crystal; case; method; remark; result
a-InGaZnO4 obtained at a quenching rate of 270 K ps⁻¹; "O atom (bonded to 1 In and 2 Ga; 2.87 Å from the defect) at interstitial H (charge -1; as H on metal; nearest metals Ga at 1.6 Å, Ga at 2.3 Å, In at 2.5 Å, Ga at 3.0 Å and Ga at 3.2 Å)"; r2SCAN; "such values missed their lab check; a learned potential made the glass; usually not the lowest form at this charge"; "¹⁷O NMR quadrupolar coupling parameter C_Q 5.81 MHz; quadrupole asymmetry parameter η 0.54"
In-Ga-Zn oxide (amorphous, 4:2:3 metal atomic ratio); O atom (bonded to 2 In and 2 Ga at 1.92 to 2.33 Å), pristine structure from quench run 4; LAK on r2SCAN geometries; "such values missed their lab check; a learned potential made the glass"; ¹⁷O NMR quadrupolar coupling parameter C_Q 1.82 MHz
amorphous In-Ga-Zn oxide (In:Ga:Zn = 1:1:2); "O atom (bonded to 1 Ga and 3 Zn; 3.98 Å from the defect) at an O vacancy holding one H (charge -1; as H on metal; the missing O was bonded to 1 Ga and 2 Zn; nearest metals Ga at 1.8 Å, Zn at 2.0 Å, Zn at 2.6 Å, Zn at 3.2 Å and Zn at 3.7 Å)"; r2SCAN; "such values missed their lab check; a learned potential made the glass; it may ionize in a larger cell; metals trap two of the electrons, and in HSE06 such forms are almost never as stable as charge +1; includes a lasting rearrangement of the glass"; "¹⁷O NMR quadrupolar coupling parameter C_Q -3.30 MHz; quadrupole asymmetry parameter η 0.85"
In-Ga-Zn oxide (amorphous, 2:2:1 metal atomic ratio); "O atom (bonded to 3 Ga and 1 Zn; 3.76 Å from the defect) at interstitial H (charge -1; as H on metal; nearest metals In at 1.9 Å, In at 2.0 Å, Ga at 2.8 Å, Ga at 3.0 Å and In at 3.3 Å)"; r2SCAN; "such values missed their lab check; a learned potential made the glass; usually not the lowest form at this charge; the sign means little, as η is near 1"; "¹⁷O NMR quadrupolar coupling parameter C_Q 1.85 MHz; quadrupole asymmetry parameter η 0.90"
In-Ga-Zn oxide (amorphous, 2:1:3 metal atomic ratio); "O atom (bonded to 2 In and 1 Zn; to 2 In and 2 Zn without the defect; 3.88 Å from the defect) at interstitial H (charge -1; as a hydroxyl; nearest metals Ga at 2.4 Å, Zn at 2.5 Å, Zn at 2.5 Å, In at 2.5 Å and Zn at 2.6 Å)"; HSE06 on r2SCAN geometries; "such values missed their lab check; a learned potential made the glass; it may ionize in a larger cell; metals trap two of the electrons, and in HSE06 such forms are almost never as stable as charge +1; includes a lasting rearrangement of the glass; the sign means little, as η is near 1"; ¹⁷O NMR quadrupolar coupling parameter C_Q -3.60 MHz
In-Ga-Zn oxide (amorphous, 5:1:6 metal atomic ratio); "O atom (bonded to 2 In and 1 Ga; to 3 In and 1 Ga without the defect; 3.36 Å from the defect) at an O vacancy (charge +2; the missing O was bonded to 2 In and 2 Zn; nearest metals In at 2.2 Å, Zn at 2.2 Å, Zn at 2.2 Å, In at 2.3 Å and Zn at 3.6 Å)"; r2SCAN; "such values missed their lab check; a learned potential made the glass; includes a lasting rearrangement of the glass"; "¹⁷O NMR quadrupolar coupling parameter C_Q 2.87 MHz; quadrupole asymmetry parameter η 0.61"
amorphous Ga2O3 (a-Ga2O3); "O atom (bonded to 3 Ga; 2.84 Å from the defect) at interstitial H (charge -1; as H on metal; nearest metals Ga at 1.6 Å, Ga at 2.1 Å, Ga at 2.8 Å, Ga at 2.8 Å and Ga at 3.5 Å)"; LAK on r2SCAN geometries; "such values missed their lab check; a learned potential made the glass; usually not the lowest form at this charge"; ¹⁷O NMR quadrupolar coupling parameter C_Q 4.78 MHz
amorphous ternary oxide containing indium and gallium in a mole ratio of 3 to 1; O atom (bonded to 3 In at 2.06 to 2.14 Å), pristine structure from quench run 3; LAK on r2SCAN geometries; "such values missed their lab check; a learned potential made the glass"; ¹⁷O NMR quadrupolar coupling parameter C_Q 3.46 MHz
In-Ga-Zn oxide (amorphous, 2:1:1 metal atomic ratio); "O atom (bonded to 2 In and 2 Zn; 2.58 Å from the defect) at an O vacancy (charge +2; the missing O was bonded to 3 In and 1 Zn; nearest metals Zn at 2.1 Å, In at 2.2 Å, In at 2.8 Å, In at 2.9 Å and Ga at 3.1 Å)"; LAK on r2SCAN geometries; "such values missed their lab check; a learned potential made the glass; includes a lasting rearrangement of the glass"; ¹⁷O NMR quadrupolar coupling parameter C_Q -1.82 MHz
amorphous In-Zn oxide (In:Zn = 1:3); "O atom (bonded to 1 In and 3 Zn; 3.91 Å from the defect) at an O vacancy (charge +2; the missing O was bonded to 2 In and 2 Zn; nearest metals In at 1.6 Å, Zn at 2.8 Å, In at 2.8 Å, Zn at 3.2 Å and Zn at 3.2 Å)"; HSE06 on r2SCAN geometries; "such values missed their lab check; a learned potential made the glass; includes a lasting rearrangement of the glass"; ¹⁷O NMR quadrupolar coupling parameter C_Q -1.62 MHz
amorphous ternary oxide containing gallium and zinc in a mole ratio of 2 to 1; "O atom (bonded to 2 Ga and 2 Zn; 3.26 Å from the defect) at interstitial H (charge +1; as a hydroxyl; nearest metals Ga at 2.2 Å, Ga at 2.3 Å, Ga at 2.6 Å, Ga at 2.8 Å and Ga at 3.4 Å)"; LAK on r2SCAN geometries; "such values missed their lab check; a learned potential made the glass"; ¹⁷O NMR quadrupolar coupling parameter C_Q 2.69 MHz